Calculated properties

HSE12s gives the (110) pyrite-type PbO$_2$ surface (7.6 Å thin film) an electron affinity (EA) of 7.2 eV.
r2SCAN meta-GGA predicts that a Pb atom occupying a Ga lattice site in Sr$_4$GaSi$_3$ (Pmm2) (substitution level 1/4) has a length of lattice vector a of 4.169 angstrom, a lattice constant b of 4.827 angstrom, a lattice parameter c of 11.49 angstrom, an average of the 2 shortest interatomic distances from the doping site of 2.756 angstrom and an atomic volume change ΔΩ/Ω$_0$ of 1.135 %.
r2SCAN+SOC predicts that a Bi atom occupying a Sb lattice site in AuSnSb (F-43m) (substitution level 1/8) has a near-Fermi-level density of states (DOS, window half-width ≈ 0.4 eV) of 0.369 states/eV per atom.
DFT (PBEsol) predicts that Sc$_2$Sb (P4/nmm) has a ΔH$_f$ of -0.8 eV/atom.